Simulation summary

Formula & Case & Method & Remark & Vertical ionisation energy (VIE) [eV] & EA (vertical) [eV] & AEA [eV] \\
\hline
gaseous RhH2Cl & name: chlorodihydridorhodium & B2GP-PLYP-D3(BJ)//ωB97X-D3(BJ) & not checked against measurements; a species has a lower, rearranged form & 9.51 & 1.29 & 2.38 \\